rev-vdW-DF2 predicts that Zr2WReS8 (Pmm2) (+3% shear strain between [100] and [001]) has a density of states within about 0.4 eV of the Fermi energy of 0.431 states/eV per atom, a strain energy E_s of 2.303 meV per atom and a shear stress component of 1.277 GPa.
HSE06 gives Hf₂Co₇ intermetallic (C2/m) (remark: doubtful: it relaxed to a cell whose proportions differ from the given one's by over 8%) an E_f of -0.32 eV per atom.